Sn$_4$Ta$_4$TeSe$_3$ in I4mm / BEEF-vdW / DOS within ~0.4 eV of E$_F$ 0.432 states/eV per atom
Al$_2$B$_4$N$_5$P in P3m1 / SCAN / DOS within ~0.4 eV of E$_F$ 0.152 states/eV per atom